* La<sub>5</sub>Si<sub>3</sub> [I4/mcm]: rev-vdW-DF2 net magnetization 0.00 μB per atom